{"compound": "VSi2", "space_group": "P6222", "system": "B trapped at a vacancy of V", "method": "PBEsol on rescaled r2SCAN geometries", "remark": "not checked against measurements", "base-10 logarithm of the number of vacancies per host atom needed to bind half of the boron atoms at 100 °C": -5.7, "base-10 logarithm of the number of vacancies per host atom needed to bind half of the boron atoms at 400 °C": -3.7, "base-10 logarithm of the number of vacancies per host atom needed to bind half of the boron atoms at 800 °C": -2.7}